harmonic transition-state theory on rev-vdW-DF2 run on Cl abstraction from adsorbed SiClOC(CH3)(CHC(CH3)(O)) to give adsorbed SiOC(CH3)(CHC(CH3)(O)) and adsorbed Cl on the Sc/Si-terminated ScSi(010) surface (axes c < a < b) (remark: this method missed its lab check on barriers) finished: log10(kf/s⁻¹) at 200 °C = 12.5, log10(kf/s⁻¹) at 300 °C = 12.6, log10(kf/s⁻¹) at 400 °C = 12.6, log10 of the reverse rate constant in s⁻¹ at 300 °C, per site at unit coverages = 4.9
HSE06 run on H_i in a-In-Si-Zn-O (In:Si:Zn = 3:1:2), mean over 6 sites with 3 In around the hydroxyl's O (remark: a learned potential made the glass; not checked against measurements) finished: lowest single-hop barrier, charge +1, proton hopping to another O = 0.68 eV
HSE06 ΔSCF on r2SCAN+rVV10 geometries run on Ge(100)-(2×1), with one H on each dimer atom, C atom (in C8H24N4Ta; bonded to 3 H and N; one of 8 alike) of the adsorbed product of the step Ge-H* + Ta(NMe2)5 → Ge-Ta(NMe2)4* + HNMe2, coverage 0.78 per nm² (remark: its lab check passed, but had no case like this; the product may have lower forms) finished: binding energy Eb of the carbon 1s level with respect to the vacuum level of the surface without adsorbates (calibrated to one measured line) = 290.91 eV
r²SCAN run on amorphous In-Ga mixed oxide with a molar In-to-Ga ratio of 1:5, Ga atom (with a share of the trapped electrons; neighbours O at 1.84, 1.88 and 1.91 Å; nearest metal In at 2.62 Å; 2.62 Å from the defect) at an O vacancy holding one H (charge -1; as H on metal; the missing O was bonded to 3 Ga; nearest metals Ga at 1.8 Å, Ga at 1.8 Å, Ga at 2.6 Å, Ga at 3.4 Å and Ga at 3.5 Å) (remark: such values missed their lab check; a learned potential made the glass; metals trap two of the electrons, and in HSE06 such forms are almost never as stable as charge +1; includes a lasting rearrangement of the glass; the sign means little, as η is near 1) finished: nuclear quadrupole coupling constant C_Q of ⁷¹Ga = 15.0 MHz, quadrupolar asymmetry = 0.94